We ran ωB97M-V/C-PCM//B3LYP-D4 on the oxidation of the Si-Si linkage in Si(SiH3)(OH)2-SiH3 (a molecular model of silicon) in aqueous media with H2O2 as the oxidant (3 more waters included explicitly, 1 mol dm⁻³ etchant, oxidation proceeds stepwise) (remark: this method missed its lab check) and found that its G(reactant complex) − G(separated reactants) at 25 °C is 20.1 kJ/mol, its relative Gibbs energy of intermediate 1 (adduct, 25 °C, separated reactants = 0) is 79.5 kJ/mol, its ΔG of TS2 vs. separated reactants (H transfer, 25 °C) is 88.0 kJ/mol, its G(INT2, adduct) − G(separated reactants) at 25 °C is 44.9 kJ/mol, its Gibbs energy of the third transition state relative to the separated reactants (Si-O forms, Si-Si breaks, O-O breaks and 3 H transfers, 25 °C) is 87.1 kJ/mol and its ΔG of the product complex vs. separated reactants (25 °C) is -538.0 kJ/mol.
When the reaction Hf(NMe2)4 → C8H23HfN4* + H* (by C-H scission; Hf(NMe2)4 = tetrakis(dimethylamido)hafnium) at a full inhibitor layer of acetylacetone (enol) (bound by Hacac → C5H7O2* + ½ H2; 2.5 per nm²), less one molecule per cell, on clean ruthenium (0001) surface (1.57 nm² surface unit cell) is calculated with r2SCAN+rVV10, the transition-state C–H distance (reacting atoms) is 1.63 Å, the transition-state H–Ru distance (reacting atoms) is 1.65 Å and the transition-state C–Ru distance (reacting atoms) is 2.40 Å.
When the O-loss channel forming PBr⁻ in DEA to gaseous POBr is calculated with r2SCAN-D4//ωB97X-D3(BJ) (remark: not checked against measurements), the thermodynamic energy threshold E_thr at 0 K is 5.19 eV.
When an O atom (bonded to 2 Ga and 1 Zn; 2.75 Å from the defect) (the higher in coupling of 2 such) at interstitial H (charge -1; as H on metal; nearest metals Ga at 1.6 Å, Zn at 1.8 Å, Ga at 2.9 Å, Ga at 3.2 Å and Zn at 3.2 Å) in amorphous gallium zinc oxide with an atomic Ga:Zn ratio of 2:1 is calculated with LAK on r2SCAN geometries (remark: such values missed their lab check; a learned potential made the glass; usually not the lowest form at this charge; includes a lasting rearrangement of the glass), the oxygen-17 quadrupolar coupling C_Q is 5.21 MHz.
When gaseous [AlMe2Cl]2 (name: chlorodimethylaluminium dimer) is calculated with ωB97M-V//ωB97X-D3(BJ), the change in cation energy upon geometry optimization from the neutral structure is -0.87 eV.
When fluorine at an interstitial site in IGZO (No. 10) (Ga and Zn ordered in rows, charge -1, Cs symmetry, local vibrational mode: the highest of 3, mostly of atoms other than the defect's F) is calculated with HSE06 at r2SCAN's lattice (remark: its lab check passed, but had no case like this), the ν_harm is 755 cm⁻¹.
When substitutional F on the O site in amorphous In-Zn-O (In:Zn = 1:5) (O site originally coordinated by three Zn at 2.02, 2.04 and 2.05 Å and one In at 2.30 Å) is calculated with HSE06 (relaxed in HSE06) (remark: a learned potential made the glass; not checked against measurements; one site in one model), the reaction energy ΔE for V_O (charge 0) + ½F2 → filled site (charge +1) with E_F at the conduction band minimum (negative if favourable) is -4.73 eV and the reaction energy ΔE for V_O (charge +2) + ½F2 → filled site (charge +1) with E_F at the conduction band minimum (negative if favourable) is -4.57 eV.
We ran r2SCAN+rVV10 on r2SCAN geometries on an extra Cu atom in hydrogenated amorphous carbon (a-C:H) with 36% H (Fermi level at mid-gap) (remark: not checked against measurements; the glass is a bond-switching model) and found that its most stable charge state is 0.00 e.
When R-stacked bilayer H-MoTe2 along the AbA BcB → AbA CaC sliding path (at 2 GPa vertical pressure, sites listed from the bottom up, capitals for anions) is calculated with optB86b-vdW (remark: not checked against measurements; sensitive to the choice of valence shells), the energy barrier to lateral sliding of the layers is 41.43 meV per unit cell, the interlayer sliding barrier per unit area is 3.865 meV/Å² and the maximum lateral force per unit area during interlayer sliding is 960 MPa.
When ruthenium-site molybdenum in RuTi (No. 221) (chemical potentials bounded by the elemental phases or spontaneous vacancy formation, competing compounds not considered) is calculated with PBEsol on r2SCAN geometries (remark: not checked against measurements), the dissolution energy of Mo from bulk Mo (Ru-rich) is 0.88 eV and the dissolution energy of Mo from bulk Mo (Ti-rich) is -0.63 eV.
We ran PBE0-D3(BJ)//ωB97X-D3(BJ) on the dipolar dissociation (DD) channel e⁻ + TaH2Cl3 → H⁻ + [TaHCl3]⁺ + e⁻ (gas phase) (remark: not checked against measurements) and found that its thermodynamic energy threshold E_thr at 0 K is 9.26 eV.
When an O atom (bonded to 1 In, 1 Ga and 2 Zn at 1.87 to 2.26 Å) in amorphous In-Ga-Zn oxide (In:Ga:Zn = 2:1:2) (defect-free, quenched sample 4) is calculated with HSE06 on r2SCAN geometries (remark: such values missed their lab check; a learned potential made the glass), the oxygen-17 quadrupolar coupling C_Q is 2.21 MHz.
We ran optB88-vdW//rev-vdW-DF2 on Al(CH3)F(ads) on Mo(321) (remark: the same calculation in rev-vdW-DF2 missed its lab check) and found that its E_form using solid Al and CH4, HF and H2 gases as references is -2.89 eV.
When an O atom (bonded to 2 In and 1 Ga; 2.68 Å from the defect) at interstitial H (charge +1; as a hydroxyl; nearest metals In at 2.5 Å, Ga at 2.6 Å, In at 2.7 Å, In at 2.7 Å and In at 2.8 Å) in In-Ga-Zn oxide (amorphous, 3:1:1 metal atomic ratio) is calculated with LAK on r2SCAN geometries (remark: such values missed their lab check; a learned potential made the glass), the oxygen-17 quadrupolar coupling C_Q is 5.18 MHz.
When the monoclinic polymorph of ZrO2 (space group P21/c) (epitaxially strained to the (011) plane of the polar phase at -1% biaxial strain, in its own lowest-energy orientation) is calculated with DFT-PBEsol (remark: not checked against measurements), the calculated band-gap energy is 3.88 eV.
We ran HSE06 on r2SCAN geometries on an In atom (bonded to 6 O at 2.13 to 2.24 Å) in amorphous indium gallium oxide with an atomic In:Ga ratio of 1:1 (defect-free quenched configuration #1) (remark: such values missed their lab check, which had only other elements; a learned potential made the glass) and found that its ¹¹⁵In NMR quadrupolar coupling parameter C_Q is -66 MHz.
When the aqueous conversion of [Ta(C2H4O2)(OH)3(H2O)] (octahedral, singlet, ligand bound by 2 alcohol O) to [Ta(C2H4O2)(OH)3(H2O)2] (pentagonal bipyramidal, singlet, ligand bound by 2 alcohol O) (balanced by liquid water; ligand, in any protonation state: ethylene glycol) is calculated with ωB97M-V/SMD//B3LYP-D4 with 12 explicit outer waters and a learned potential's vibrations (remark: not checked against measurements; unsure by about 10 kJ/mol), the standard Gibbs energy difference (products − reactants) at 25 °C is 35.0 kJ/mol.
We ran PBE0-D3(BJ)//ωB97X-D3(BJ) on gaseous GaCl3(AsH3) (name: (arsine)trichlorogallium) (remark: not checked against measurements) and found that its vertical ionisation energy (VIE) is 10.43 eV, its EA_vert is 0.34 eV, its AEA to a weakly bound anionic complex of fragments is 1.53 eV and its E(neutral) − E(anion) at the optimised anion geometry (weakly bound fragments) is 3.36 eV.
When titanium-vacancy-assisted migration of titanium-site germanium in α-titanium (path: the lowest for long-range travel within one plane) is calculated with DFT-r2SCAN, the migration barrier is 0.98 eV.
When Mo_2 supported on bare W2N(001) with the tetragonal β-Mo2N structure (lowest-energy isomer identified, without surface reaction) is calculated with r2SCAN+rVV10 (remark: this method missed its lab check; rests on an intact structure that is metastable against reacting with the surface; the slab's magnetism may be an artefact; the surface is metastable, as it has a lower form), the −E_form per atom of the adsorbed cluster, relative to isolated adatoms (positive = stable) is 0.23 eV, the ΔE for detaching one adatom to infinite separation on the surface is 0.45 eV, the E_form per atom (vs. bulk metal) is 1.59 eV and the binding energy per atom relative to free atoms (positive = bound) is 4.40 eV.
When a freestanding (0001)-oriented α-Al2O3 (corundum structure, R-3c) film 8 cation layers thick (indexing cell 4.8 Å × 4.8 Å × 13.0 Å, HF uptake of 2 per 20 Å² per side) is calculated with one-shot HSE06 on r2SCAN+rVV10 orbitals and geometries (remark: not checked against measurements; sensitive to the arrangement of H), the ionisation potential shift relative to the clean slab (measured from the bulk valence band maximum, averaged over the two faces) is -0.16 eV.
We ran harmonic transition-state theory on optB88-vdW//rev-vdW-DF2 on the reaction hfac* → CHC(CF3)O* + CF3CO* on Ir(211) (hfac: hexafluoroacetylacetonate) (remark: the same calculation in rev-vdW-DF2 missed its lab check on barriers) and found that its log10 of the forward rate constant in s⁻¹ at 200 °C is 7.2, its log10 of the forward rate constant in s⁻¹ at 300 °C is 8.3, its log10 of the forward rate constant in s⁻¹ at 400 °C is 9.0 and its log10 of the reverse reaction rate per site in s⁻¹ at unit coverages and 300 °C is 3.4.
When the reaction AlH2Cl* → AlHCl* + H* on Al/Ni-terminated NiAl(110) is calculated with rev-vdW-DF2 (remark: this method puts whole depositions too far uphill), the energy of reaction with all species adsorbed separately is -0.23 eV.
When the gas-phase silylation Ir(acac)(cod) + SiH4 → Ir(SiH3)(cod) + Hacac (Hacac: acetylacetone (enol), acac: acetylacetonate, cod: 1,5-cyclooctadiene) is calculated with r2SCAN-D4//ωB97X-D3(BJ) (remark: not checked against measurements), the singlet TS enthalpy at 298 K with respect to the isolated reactants (step 1 of 2) is 14.5 kJ/mol.
We ran RPBE//r2SCAN+rVV10 on the reaction N(surface) + 3/2 F2(g) → 3 F(surface) + 1/2 N2(g) on rearranged form of amorphous Si3N4 with F and NH, after replacing 0.9 N per nm² by 3 F each (1.16 nm² cell) (remark: not checked against measurements; its edge-sharing tetrahedra may be unusually reactive; one patch of a glass that a learned potential made) and found that its integral reaction energy at this coverage, averaged from zero coverage is -11.18 eV.
We ran scalar-relativistic MP2 on a single gas-phase pair of neutral Os and Pb atoms (lowest-energy state found, separate α and β spatial orbitals) (remark: less sure, as one determinant describes the pair poorly; unlike r2SCAN's) and found that its net unpaired electron count at an internuclear distance of 2.4 Å is 0.00.
We ran ωB97M-V//ωB97X-D3(BJ) on gaseous VI4⁺ (cation of: vanadium tetraiodide) and found that its spin multiplicity of the lowest electronic state is 1.
When the reaction [C4H9O3P]H* + HfCp(NMe2)3 → [C4H9O3P]Hf(C5H5)(NMe2)2* + HNMe2 (HfCp(NMe2)3 = (cyclopentadienyl)tris(dimethylamido)hafnium) at a full inhibitor layer of butylphosphonic acid (bound by BuPO3H2 + OH* → PC4H10O3* + H2O; 3.4 per nm²), less one molecule per cell, on amorphous SiO2 with 4.1 OH per 100 Å² of surface (supercell area 1.45 nm², p_gas = 10 Pa) is calculated with transition-state theory on r2SCAN+rVV10 (remark: not checked against measurements; an upper limit; one patch of a glass that a learned potential made; the slab has a lower form; with estimated vibrations), the log10 of the site-normalised net rate (s⁻¹) at 150 °C, parallel reactions not considered is 4.1, the log10 of the site-normalised net rate (s⁻¹) at 250 °C, parallel reactions not considered is 4.1 and the log10 of the site-normalised net rate (s⁻¹) at 350 °C, parallel reactions not considered is 4.0.
We ran ωB97M-V//ωB97X-D3(BJ) on the gas-phase dissociative ionization e⁻ + Si(O)H → SiO⁺ + H + 2 e⁻ (remark: not checked against measurements) and found that its thermodynamic energy threshold E_thr at 0 K is 12.31 eV.
When gaseous CrS2 (name: chromium disulfide) is calculated with ωB97X-D3(BJ), the harmonic vibrational frequency of mode 1 of 3 (ascending order) is 104 cm⁻¹, the harmonic vibrational frequency of mode 2 of 3 (ascending order) is 294 cm⁻¹ and the harmonic vibrational frequency of mode 3 of 3 (ascending order) is 396 cm⁻¹.
When the gas-phase insertion MoO2I2 + SiF2 → MoO2(SiF2I)I is calculated with r2SCAN-D4//ωB97X-D3(BJ) (remark: the same calculation in ωB97M-V missed its lab check on transition metals' reaction enthalpies; a species has a lower, rearranged form), the enthalpy of reaction at 298 K is -97.8 kJ/mol.
When AlN(10-10), with one OH on each top Al and one H on each top N, after adsorbing 1.1 HF per nm² (surface unit cell of 0.93 nm²) is calculated with r2SCAN+rVV10 (remark: a rebuilt layer, which a real surface needn't reach; the starting surface has a lower form), the valence band maximum of the slab's upper half relative to vacuum is -5.46 eV and the lowest empty level of the top half of the slab, measured from vacuum is -1.15 eV.